Crystal & System & Method & Remark & Zn 2p3/2 BE shift from the substrate signal [eV] \\
\hline
hydroxyl-terminated wurtzite ZnO(0001) with bridging OH at a surface density of 5.6 nm⁻² & surface Zn atom (bonded to 4 O; 1.3 Å below the adsorbate-free surface's top heavy atom; Zn-O 1.93 to 2.02 Å) beside reacted SiH4 (split into SiH3 (on O) and H (on Zn)), coverage = 0.92/nm2 & PBEsol ΔSCF on r2SCAN+rVV10 geometries & its lab check passed, but had no case like this; the slab has an unscreened polarization field; the slab's own field lowers the top's lines by roughly 0.2 eV against the substrate's; other products may be lower & 0.03 \\